Formula; Space group; System; Theory; Remark; Result
A15 Ta3Au; -; indium dopant on a gold site, 1 of 8 replaced; r2SCAN+rVV10; -; substitution energy 0.44 eV
Al4Si(101) surface; I4/m; d_slab = 13.5 Å; hybrid DFT (HSE06); doubtful: it includes the strain energy of another functional's geometry; surface energy 0.98 J/m²
Co3Ge2; R-3m; (10-11) surface, 8.3 Å film; DFT (PBEsol); -; surface energy 1.80 J/m²
GdCoSi3; I4mm; (100) surface, 8.1 Å film; CHGNet 0.3.0 (machine-learned potential); -; surface energy 0.86 J/m²